Calculated properties

Calculations on tetragonal NiPt5Ti [P4/mmm] with HSE12 yield an electronic density of states near the Fermi level (within about 0.2 eV) of 0.359 states/eV per atom, a spin polarization near EF of -32.90 % and a maximum local spin moment of 1.518 Bohr magnetons. Calculations on monoclinic ordered Hf0.75Zr0.25Ge [Cm] with rev-vdW-DF2 (remark: doubtful: it includes the strain energy of another functional's geometry) yield a ΔEf of -0.64 eV atom⁻¹. Calculations on tetragonal oxygen difluoride (OF2) [I41/amd] with HSE06+D3(BJ) (remark: without LO-TO splitting) yield a highest Γ-point phonon frequency of 1069 1/cm. Calculations on Ba3HfSn2O9 [P-3m1] with DFT (PBEsol) (remark: doubtful) yield a reciprocal of the direction-averaged inverse hole effective mass of 1.101 m₀.